* beta-Si3N4 (space group P63/m), Al on Si's site next to Si on N's site, charge +2, C1 symmetry: RPBE at r2SCAN's lattice average distance between the defect Al atom and 2 neighboring N atoms 1.815 Å